DFT results

* ScNi3Cu2(211) surface [No. 198]: r²SCAN surface energy per unit area 2.08 J/m^2
* HfTiRuIr [Cmcm], (010) surface, sites: 2: RPA, on RPBE's structures E_ads^RPA(CO) -1.22 eV
* YBi7W2Te2O24 [No. 1]: r2SCAN+U theoretical electronic band gap 2.36 eV
* Sc2Ta2W3Re2 [No. 139]: r²SCAN modulus of elasticity in shear 96 GPa, Young's modulus (Y) 240 GPa